Calculated properties

α-quartz germania, Al substituting for Ge neighboring F substituting for O, charge -1, spin 1/2, about C1 symmetry, nucleus: F with 1 Al at 1.73 Å, part of the defect, 2.29 Å from the atom with the most spin by r2SCAN on HSE06 geometries (remark: this charge is never the stable one; in a test radical the isotropic part was over 25% off the all-electron value) → a_iso(¹⁹F) 807 MHz, axial component b of the fluorine-19 hyperfine interaction (A∥ = a_iso + 2b) 176 MHz